Ti$_{5}$CaO$_{11}$ (space group Pnma) by HSE06 hybrid DFT => formation energy -3.24 eV atom⁻¹
Bi$_{3}$La$_{3}$O$_{11}$ (space group Pn$\bar{3}$) by HSE06 hybrid DFT => formation energy -1.98 eV atom⁻¹